With r²SCAN+D3(BJ), we obtain for a neutral Br interstitial in monoclinic Br4ORbV (C2) (28 atoms per supercell, pure elements as reference) a formation enthalpy of 0.52 eV.
With DFT (PBEsol), we obtain for a neutral Cu interstitial in monoclinic Ga6N5Sb (Pm) (24 atoms per supercell, pure elements as reference) a formation enthalpy of 2.47 eV.
Calculations on a neutral vacancy on the Ta sublattice in tetragonal Ir2MoTa (P4/mmm) (32 atoms per supercell, pure elements as reference) with PET-OMAD-S (machine-learned potential) yield a formation enthalpy of 4.13 eV.
Calculations on a neutral Sc vacancy in ScRuGa (P-62m) (27-atom cell, from the pure elements) with rMS-RPBEl (remark: doubtful: it includes the strain energy of another functional's geometry) yield a formation enthalpy of 3.43 eV.
Calculations on a neutral vacancy on the Mo sublattice in tetragonal Mo2TaW5 (I4/mmm) (32 atoms per supercell, pure elements as reference) with HSE06 hybrid DFT (remark: doubtful: it includes the strain energy of another functional's geometry) yield a formation enthalpy of 4.96 eV.
With r²SCAN+D3(BJ), we obtain for a neutral B antisite on the P site (site 3 of 4) in rhombohedral AlB3P4 (R3m) (32 atoms per supercell, pure elements as reference) a formation enthalpy of 1.01 eV.
Calculations on a neutral Cs vacancy in Cs2Cu3SnF12 (R-3m) (36-atom cell, from the pure elements) with r2SCAN meta-GGA (remark: not the ground state) yield a formation enthalpy of 5.59 eV.
With r2SCAN meta-GGA, we obtain for a neutral As interstitial in rhombohedral As4Ga8PSb3 (R3m) (48 atoms per supercell, pure elements as reference) a formation enthalpy of 3.00 eV.
Calculations on a neutral vacancy on the Ba sublattice in cubic Ba2MgO6Pt (Fm-3m) (30 atoms per supercell, pure elements as reference) with r2SCAN meta-GGA yield a formation enthalpy of 9.53 eV.
Calculations on a neutral Ge-on-C antisite in Ge3Si2C (P3m1) (54-atom cell, from the pure elements) with SevenNet-0 (machine-learned potential) yield a formation enthalpy of -1.79 eV.
With SOGGA, we obtain for a neutral Cu vacancy in Pd6CuGa (P4/mmm) (32-atom cell, from the pure elements) (remark: doubtful: it includes the strain energy of another functional's geometry) a formation enthalpy of 1.86 eV.
With HSE06 hybrid DFT, we obtain for a neutral vacancy on the In sublattice in tetragonal In4Pd2Rh (I4/mmm) (28 atoms per supercell, pure elements as reference) (remark: doubtful: it includes the strain energy of another functional's geometry) a formation enthalpy of 1.33 eV.
Calculations on a neutral vacancy on the Ru sublattice in tetragonal Ga8RuZr2 (P4/mmm) (44 atoms per supercell, pure elements as reference) with HSE06 hybrid DFT (remark: doubtful: it includes the strain energy of another functional's geometry) yield a formation enthalpy of 1.68 eV.
With DFT (PBEsol), we obtain for a neutral C interstitial in C15 Al2Sc (Fd-3m) (scandium-rich, 24 atoms/cell) a formation enthalpy of 1.66 eV.
Calculations on a neutral O interstitial in tetragonal AlZn (P4/nmm) (aluminum-rich, 32 atoms/cell) with DFT (PBEsol) (remark: doubtful) yield a formation enthalpy of -3.56 eV.
With r2SCAN meta-GGA, we obtain for a neutral vacancy on the Nb sublattice in trigonal Al2C4NbTi5 (P3m1) (48 atoms per supercell, pure elements as reference) a formation enthalpy of 4.86 eV.
Calculations on a neutral Co antisite on the In site (7-fold site) in cubic Co3In7 (Im-3m) (indium-rich, 40 atoms/cell) with DFT (PBEsol) yield a formation enthalpy of 1.22 eV.
Calculations on a neutral Na-on-Ba antisite in NaBa3SbO6 (R-3c) (44-atom cell, from the pure elements) with r2SCAN meta-GGA yield a formation enthalpy of 4.79 eV.
Calculations on a neutral H interstitial in monoclinic GaIr2 (P2/m) (gallium-rich, 24 atoms/cell) with rev-vdW-DF2 (remark: doubtful: it includes the strain energy of another functional's geometry) yield a formation enthalpy of 0.72 eV.
Calculations on a neutral Si antisite on the P site in trigonal Hf6PSi2 (P31m) (54 atoms per supercell, pure elements as reference) with PET-OMat-S (machine-learned potential) yield a formation enthalpy of 1.09 eV.
With optPBE-vdW, we obtain for a neutral vacancy on the Cu sublattice in orthorhombic AgAuCu2 (Pmmm) (32 atoms per supercell, pure elements as reference) (remark: doubtful: it includes the strain energy of another functional's geometry) a formation enthalpy of 0.23 eV.
Calculations on a neutral vacancy on the Se sublattice (next to 3 Cd and 1 Zn) in orthorhombic CdSe2Zn (Pmn21) (32 atoms per supercell, pure elements as reference) with DFT-LDA (remark: doubtful: it includes the strain energy of another functional's geometry) yield a formation enthalpy of 2.79 eV.
Calculations on a neutral S vacancy (site 1 of 2) in Cd2OS (Cm) (32-atom cell, from the pure elements) with r2SCAN meta-GGA yield a formation enthalpy of 2.49 eV.
Calculations on a neutral H interstitial in orthorhombic Ge3Y5 (Fmmm) (yttrium-rich, 32 atoms/cell) with PET-MAD-S 1.6 (machine-learned potential) yield a formation enthalpy of -1.38 eV.
Calculations on a neutral P vacancy (site 1 of 4) in Ga4Al3P7 (Imm2) (28-atom cell, from the pure elements) with mBEEF (remark: doubtful: it includes the strain energy of another functional's geometry) yield a formation enthalpy of 4.40 eV.
Calculations on a neutral Ba vacancy (next to 4 Cu and 8 Sn) in Ba2CuSn3 (Fmmm) (24-atom cell, from the pure elements) with r2SCAN meta-GGA yield a formation enthalpy of 3.52 eV.
With HSE06 hybrid DFT, we obtain for a neutral vacancy on the Cu sublattice (site 1 of 5) in hexagonal Cu15Ni (P-6m2) (copper-rich, 48 atoms/cell) (remark: doubtful: it includes the strain energy of another functional's geometry) a formation enthalpy of 0.96 eV.
With PET-OMAD-S (machine-learned potential), we obtain for a neutral Si antisite on the C site (site 4 of 8) in monoclinic C8Si5W3 (Cm) (32 atoms per supercell, pure elements as reference) a formation enthalpy of 1.79 eV.
Calculations on a neutral vacancy on the Cu sublattice in tetragonal CuMg4Pt (I422) (48 atoms per supercell, pure elements as reference) with r²SCAN+SOC (remark: doubtful: it includes the strain energy of another functional's geometry) yield a formation enthalpy of 0.73 eV.
With r2SCAN meta-GGA, we obtain for a neutral Al vacancy (5-fold site) in BaPtAl6 (P4/mmm) (32-atom cell, from the pure elements) a formation enthalpy of 1.37 eV.
Calculations on a neutral S interstitial in monoclinic CdS7SeZn7 (Pm) (32 atoms per supercell, pure elements as reference) with DFT (PBEsol) yield a formation enthalpy of 1.88 eV.
With r²SCAN+SOC, we obtain for a neutral Zn antisite on the Si site in tetragonal LaSiZn3 (I4mm) (25 atoms per supercell, pure elements as reference) (remark: doubtful: it includes the strain energy of another functional's geometry) a formation enthalpy of 0.62 eV.